When SnRb2Br5Cl (space group I4mm) is calculated with PBE+D3 (remark: doubtful: it includes the strain energy of another functional's geometry), the energy of mixing from Rb2SnCl6 and Rb2SnBr6 in the Fm-3m structure is 3.384 meV/atom.